AgCuSe (space group Cmcm) | r2SCAN+rVV10 | ΔHf -0.05 eV/atom
Ta3VO6 (tantalum vanadium oxide) (space group P1) | DFT (PBE) | computed minimum direct band gap 0.17 eV
Ti4CoBi2 (space group I4/mcm) | DFT (r2SCAN) | D_calc 8.21 g/cc | energy above the convex hull of competing phases -35 meV atom⁻¹ | atomisation energy per atom 4.33 eV/atom | electronic DOS g(EF) 0.38 per eV per atom
Ba3Fe2O5Br2 (space group I213) | r2SCAN+rVV10 | computed energy gap 2.21 eV
MgPdF6 (space group R-3) | hybrid DFT (HSE06) | computed minimum direct band gap 4.22 eV
YbMgS2 (space group R-3m) | DFT (r2SCAN) | ΔHf -2.01 eV/atom
HgIBr (space group Pca2_1), anion: Br | r2SCAN+D4 | energy change on hydrolysis to give HBr 1.09 eV per H₂O
HgI (space group I4/mmm) | r2SCAN+D4 | net magnetic moment μ 0.00 μB per atom
Li2Ti3O6 (space group P-1) | DFT (r2SCAN) | D_calc 3.96 g/cc | atomisation energy per atom 6.12 eV/atom | electronic DOS g(EF) 0.165 per eV per atom
Mg-Ni compound MgNi7 (space group Fm-3m) | DFT (r2SCAN) | D_calc 8.18 g/cc | energy above the convex hull of competing phases 65 meV atom⁻¹ | atomisation energy per atom 4.28 eV/atom | electronic DOS g(EF) 0.96 per eV per atom
AlPO4 (space group I-4) | r2SCAN0 | computed minimum direct band gap 8.77 eV | D_calc 2.19 g/cc | energy above the convex hull of competing phases -82 meV atom⁻¹ [experiment: AlPO4 (berlinite (α-quartz type), P3121): density = 2.618 g/cm³ (298 K, X-ray diffraction)]
ScHf3N5 (scandium hafnium nitride) (space group Cm) | DFT (r2SCAN) | net magnetic moment μ 0.00 μB per atom